Simulation summary

1. the reaction Mo(N(CH3)2)4* → Mo(CH3NCH2)(N(CH3)2)3* + H* on Mo(110) precovered with 9.1 C per nm², 1.75 nm² cell: r2SCAN+rVV10//rev-vdW-DF2 (remark: the same calculation in rev-vdW-DF2 missed its lab check on clean surfaces' barriers; the surface itself rearranges; the layer rearranges into a lower form than its reference; the layer has a lower arrangement that the search missed; counts from the reactant's rearranged layer; may include a further rebuilding of the surface) reverse reaction barrier with respect to separately adsorbed products 1.40 eV
2. the reaction CH3CH2OH* → CH3CHOH* + H* on Rh(111) precovered with 9.9 CO per nm², 1.01 nm² cell: RPBE//rev-vdW-DF2 (remark: includes a transfer of charge that depends on the cell, and is probably overstated; the barrier may be too high, as the path starts above the reactants' lowest state; the barrier may be too low, as DFT didn't follow the whole path) reverse reaction barrier with respect to separately adsorbed products 1.12 eV
3. reaction H2* → 2 H* on Ru(0001) precovered with 1.9 PhEt per nm², 1.59 nm² cell, PhEt: ethylbenzene: RPBE//rev-vdW-DF2 reverse reaction barrier with respect to separately adsorbed products 1.27 eV, Ea,app (from the gas-phase reactant) 0.18 eV
4. reaction Si2H6* → 2 SiH3* on Si-terminated C54-TiSi2(111) precovered with 3.7 N(CH3)2 per nm², slab cell with a surface area of 1.36 nm²: RPBE//rev-vdW-DF2 (remark: the layer rearranges into a higher form than its reference, and a lower one may exist) reverse reaction barrier with respect to separately adsorbed products 0.70 eV, Ea,app (from the gas-phase reactant) 1.86 eV